Computed values

Calculations on an interstitial H atom (Hᵢ) in hexagonal cadmium monosulfide with HSE yield a nearest-neighbor H-S distance (charge state +1) of 1.34 Å.